Calculated properties

Formula; Symmetry; Case; Method; Remark; Result
calcium lanthanum aluminum arsenide Ca3LaAlAs4; P-6m2; -; r²SCAN; -; "theoretical density 4.03 g/cm3; E_hull (compound itself excluded from the hull) 191 meV atom⁻¹; atomisation energy per atom 4.01 eV/atom; density of states at the Fermi energy 0.01 per eV per atom"
Al2IrO5; P-1; -; r²SCAN; -; E_f -2.24 eV/atom
Ba2CaIrO6; Fm-3m; -; HSE; -; E_f -2.16 eV/atom
Cr3CoNiGeC; F-43m; -; r²SCAN; -; total magnetic moment per atom 0.16 μB/atom
Rb-Ag-Sn-Bi compound RbAgSnBi2; P-3m1; -; r²SCAN; -; E_f -0.19 eV/atom
Mg3O2S; C2/m; -; r2SCAN+rVV10; -; E_f -2.49 eV/atom
RbAl(SeO4)2; P-3; -; r²SCAN; -; E_f -1.50 eV/atom
zinc vanadium oxide ZnV3O6; P1; -; r2SCAN+U; -; cell volume per atom 10.2 A^3/atom
Al2SiO5; Cmc21; (010) surface; r²SCAN; may be polar; surface formation energy 1.43 J m-2
Cu2TiO5; Imma; -; r²SCAN; -; total magnetic moment per atom 0.00 μB/atom
barium manganese tantalum oxide BaMnTaO5; Pbam; -; r2SCAN+U; -; E_f -2.89 eV/atom
titanium nickel boride Ti2NiB3; Pmmm; -; derived from the RPA on formation and cohesion (on r2SCAN's orbitals); -; mass-specific heat of formation −ΔHf/m from the RPA 2.687 kJ/g
zirconium boride Zr3B2; P4/mbm; -; r²SCAN; -; "G 86.6 GPa; modulus of elasticity 216 GPa"
lead mercury fluoride Pb2HgF6; Cmce; (111)-oriented surface; r²SCAN; -; surface formation energy 0.33 J m-2
Ba2HfOS3; Cmcm; -; r²SCAN; -; cell volume per atom 24.5 A^3/atom
Rb3TlAt4; R-3m; -; HSE; -; theoretical band gap 3.27 eV
B17C5; C2; -; r²SCAN; -; "theoretical density 2.59 g/cm3; E_hull (compound itself excluded from the hull) 26 meV atom⁻¹; atomisation energy per atom 6.61 eV/atom"
Y2PtAs2; Ibam; -; r²SCAN; -; "G 40 GPa; modulus of elasticity 106 GPa"
strontium gold tin fluoride SrAuSnF7; Pc; -; r²SCAN; -; cell volume per atom 15.1 A^3/atom
AsSe2; C2; -; r2SCAN+rVV10; -; E_f -0.09 eV/atom
ZrAsF; P4/nmm; -; PET-MAD, harmonic, on a structure that the potential relaxed and DFT didn't; -; "lowest zone-center optical phonon frequency (MLIP, imaginary shown as negative) 112 cm^-1; highest Γ-point phonon frequency without LO-TO splitting (machine-learning potential) 342 cm^-1; MLIP-predicted frequency of the softest cell-doubling mode (negative for an unstable mode) 47 cm^-1; MLIP minimum phonon frequency ω_min (negative if imaginary, otherwise 0) 0 cm^-1; upper limit of the phonon spectrum predicted by an ML potential 363 cm^-1; average phonon frequency from a machine-learning interatomic potential 203 cm^-1"
BaIn2BiSb; Pnma; -; r2SCAN+rVV10; -; "G 21 GPa; modulus of elasticity 53 GPa"
lanthanum molybdenum antimonide LaMo4Sb12; Im-3; -; r²SCAN; -; "G 35 GPa; modulus of elasticity 92 GPa"
nickel zirconium selenide NiZrSe5; P-1; -; r2SCAN+rVV10; -; cell volume per atom 22.9 A^3/atom
MnCo2CuInSi; P4mm; -; r²SCAN; -; cell volume per atom 12.8 A^3/atom
Si2O3NH; P3_1; -; r2SCAN+rVV10; -; E_f -2.26 eV/atom
ScAlSiO5; P2_1/c; -; r²SCAN; -; theoretical minimum direct band gap 4.80 eV
Fe3Mo2F15; C2/m; -; r2SCAN+U; -; bulk modulus B 46 GPa
Cu4SiTe4(211); P222_1; -; r²SCAN; perhaps lowered by a distortion; surface formation energy 0.09 J m-2
Na-Hg-Bi compound NaHgBi; Pnma; (112)-oriented surface; r2SCAN+rVV10; -; workfunction 3.90 eV
palladium selenide Pd2Se3; P6_3/mmc; non-spin-polarized; r2SCAN+rVV10; -; "theoretical density 7.92 g/cm3; atomisation energy per atom 3.69 eV/atom; density of states at the Fermi energy 0.544 per eV per atom"
CaCuSnS2; Pm; -; r²SCAN; -; E_f -1.14 eV/atom